Computed values

We ran HSE06 on MgAg₂SnSe₄ (space group No. 121) and found that its CBM effective mass is 0.14 m₀.

We ran r²SCAN+rVV10 on Y₂In₂AlN₅ (space group No. 166) and found that its CBM effective mass is 0.42 m₀.